Simulation summary

| formula | system | functional | remark | result |
|---|---|---|---|---|
| a-HfO2 with an OH site density of 6.7 sites/nm² | reaction O-H* + HfCl4 → O-HfCl3* + HCl, 1.19 nm² supercell | ωB97M-V//r2SCAN+rVV10 | r2SCAN+rVV10 missed its lab check on barriers; one patch of a glass that a learned potential made | transition-state energy relative to the adsorbed state 1.41 eV; ETS relative to the separated reactants -1.60 eV |
| amorphous In-Ga-Zn oxide (In:Ga:Zn = 1:1:2) | Zn atom (bonded to 5 O; 2.86 Å from the defect) at an O vacancy holding two H (charge 0; as two H on metals; the missing O was bonded to 2 In and 2 Zn; nearest metals Zn at 1.8 Å, In at 2.2 Å, In at 2.4 Å, Zn at 3.0 Å and Ga at 3.4 Å) | r2SCAN meta-GGA | such values missed their lab check; a learned potential made the glass | ⁶⁷Zn quadrupole coupling C_Q (eQV_zz/h) 19.3 MHz; EFG asymmetry parameter η 0.16 |